DFT results

compound & symmetry & case & experiment & theory & remark & result \\
\hline
Sn$_{2}$Si & P$\bar{3}$m1, #164 & - & - & r2SCAN & - & formation energy per atom 0.2 eV per atom \\
Cu$_{2}$Sc$_{3}$S$_{3}$ & I4/mmm, #139 & - & - & r2SCAN & - & density 4.41 g/cm³; cohesion energy 5.02 eV per atom; N(E$_{F}$) 0.288 per eV per atom \\
Hf$_{3}$Cr$_{3}$Si$_{3}$H$_{2}$(032) slab & Pmmn, #59 & - & - & r2SCAN & - & specific surface energy 1.7 J/m² \\
BaAuGaSe$_{3}$ & P4/mcc, #124 & - & - & r2SCAN & - & formation energy per atom -1.2 eV per atom \\
molybdenum monoxide & P$\bar{3}$m1, #164 & - & - & r2SCAN & - & atomic volume 13 A^3/atom \\
Zr$_{2}$SnSe$_{5}$ & Cm, #8 & - & - & diffusion Monte Carlo on cohesion (with LDA's fixed nodes) & - & diffusion Monte Carlo cohesive energy 4.75 eV per atom \\
C$_{6}$Bi$_{11}$ & P$\bar{3}$m1, #164 & NM calculation & - & r2SCAN+rVV10 & - & density 8.82 g/cm³; cohesion energy 4.29 eV per atom; N(E$_{F}$) 0.382 per eV per atom \\
Fe$_{9}$Si & P6$_{3}$/mmc, #194 & - & - & r2SCAN & - & formation energy per atom 0.0 eV per atom \\
La$_{4}$AsO$_{2}$ & C2/m, #12 & - & - & r2SCAN+rVV10 & - & magnetic moment 0.0 μ_B/atom \\
Ag3ScZrTe5 & R3m & - & - & r2SCAN+rVV10 & - & magnetic moment 0.0 μ_B/atom \\
Ru$_{7}$B$_{3}$ & P6$_{3}$mc, #186 & - & superconducting temperature 2.58 K & anisotropic Eliashberg theory in r2SCAN & - & superconducting transition temperature from anisotropic Eliashberg theory with the r2SCAN functional 11.9 K \\
Be$_{3}$SiB$_{2}$ & P4$_{2}$/nmc, #137 & - & - & r2SCAN & - & G-modulus 193 GPa; Young's modulus of elasticity 416 GPa \\
Cu2SnTaTe5 & P63mc & - & - & r2SCAN+rVV10 & - & atomic volume 27 A^3/atom \\
inverse Heusler Mn$_{2}$NiSn(110) slab & - & - & - & r2SCAN & - & specific surface energy 1.1 J/m² \\
BNH$_{3}$F$_{3}$ & Cm, #8 & - & - & r2SCAN+rVV10 & - & magnetic moment 0.0 μ_B/atom \\
ScVWO7 & P21/c & - & - & r2SCAN+rVV10 & - & atomic volume 13 A^3/atom \\
SrSb$_{2}$Te$_{4}$ & P3$_{1}$21, #152 & - & - & r2SCAN+rVV10 & - & density 5.27 g/cm³; energy above the lowest-energy combination of other phases 53 meV atom⁻¹; cohesion energy 3.13 eV per atom \\
Co$_{2}$F$_{7}$ & C2/c, #15 & - & - & r2SCAN+U & the magnetic order is undecided & maximum local moment m$_{max}$ 2.72 Bohr magnetons; magnetic polarization J 0.00 T; spin polarization ratio at the Fermi energy (absolute value) 0.00 %; lowest energy among non-FM spin configurations, referenced to FM 0.0 meV per magnetic atom \\
YAg$_{2}$ScO$_{4}$ & R$\bar{3}$m, #166 & - & - & r2SCAN & - & formation energy per atom -2.3 eV per atom \\
ZrTaN$_{3}$ & Pba2, #32 & - & - & r2SCAN & - & magnetic moment 0.0 μ_B/atom \\
hexagonal Mn$_{5}$Ge$_{3}$ & P6$_{3}$/mcm, #193 & - & - & PBEsol & - & formation energy per atom -0.1 eV per atom \\
SrIn$_{2}$ & P6$_{3}$/mmc, #194 & - & - & r2SCAN & - & magnetic moment 0.0 μ_B/atom \\
VPd$_{6}$Ag & Fm$\bar{3}$m, #225 & double counting: fixed, bands: pbesol, kelvin: 600 & - & PBEsol+DMFT at 600 K with a fixed double counting & - & spectral weight on magnetic ions normalised to the total at the poorer edge of the DMFT energy gap, assigned 0 if there is no gap or a broad band sets it 0.00 % \\
Ta$_{2}$MoO$_{7}$ & C2/c, #15 & - & - & r2SCAN+U+rVV10 & - & atomic volume 12 A^3/atom \\
cubic Ca2Sn & Fm-3m & - & - & r2SCAN & - & G-modulus 23 GPa; Young's modulus of elasticity 57 GPa \\
Pr$_{2}$Co$_{2}$Al & Immm, #71 & - & - & PBEsol+DMFT at 600 K with a fixed double counting, paramagnetic & 4f levels left out; 4f moments left out & gap in the paramagnetic DMFT spectral function 0.0 eV; DMFT mass enhancement 1/Z 1.50; Sommerfeld coefficient γ per formula unit from DMFT 25.8 mJ/(mol K²); maximum root-mean-square z component of the instantaneous local moment in DMFT 1.50 Bohr magnetons; largest screened local moment along one axis from paramagnetic DMFT 0.40 Bohr magnetons \\
CaMn$_{2}$Au$_{4}$ & I4/mmm, #139 & - & - & r2SCAN & - & atomic volume 19 A^3/atom \\
Mg$_{2}$HfV & P4/nmm, #129 & - & - & r2SCAN & - & atomic volume 20 A^3/atom \\
CaBe4SiP2 & R-3m & - & - & r2SCAN & - & density 2.36 g/cm³; energy above the lowest-energy combination of other phases 97 meV atom⁻¹; cohesion energy 4.03 eV per atom \\
ZrRh$_{4}$Ir(111) slab & F$\bar{4}$3m, #216 & - & - & r2SCAN & perhaps lowered by a distortion & specific surface energy 1.7 J/m² \\
MnRuSb$_{2}$ & Pnnm, #58 & - & - & r2SCAN+rVV10 & - & atomic volume 20 A^3/atom \\
NaInSnO$_{4}$(001) slab & P4$_{1}$22, #91 & alternative termination & - & r2SCAN & may be polar & specific surface energy 1.2 J/m² \\